Computed values

the reaction Hf(N(CH3)2)* + H* → Hf* + HN(CH3)2* on Si-terminated HfSi(210) (axes b < c < a) was studied in optB88-vdW//rev-vdW-DF2 (remark: this method puts whole depositions too far uphill), where its Δ_rE for separately adsorbed species equals 0.63 eV.
HfCl4 adsorbed on a full inhibitor layer of butylphosphonic acid (bound by BuPO3H2 + OH* → PC4H10O3* + H2O; 5.4 per nm²), less one molecule per cell, on a-Al₂O₃ (7.2 OH/nm²) (cell footprint 1.11 nm², gas pressure set to 10 Pa) was studied in transition-state theory on r²SCAN+rVV10 (remark: not checked against measurements; it binds more strongly between the inhibitors; one patch of a glass that a learned potential made; rates may be too high at low temperature; the reference layer relaxed to a lower form; the slab has a lower form; with estimated vibrations), where its common logarithm of the fraction of sites occupied by the intact molecule at equilibrium at 250 °C, disregarding reactions equals -5.1.
Complex of one Al atom on an Lu site and one Lu vacancy in cubic Al₂Lu (Fd3̄m, #227) was studied in DFT-r2SCAN (remark: this method missed its lab check on diffusion in compounds), where its activation energy for migration equals 1.42 eV and its Q (formation plus migration), stoichiometric crystal at 300 °C equals 5.13 eV.
a pseudomorphic Zn overlayer on Rh(110) was studied in r²SCAN+rVV10, where its biaxial misfit strain relative to fcc (110) at equal atomic volume (tensile positive) equals -1.5 %.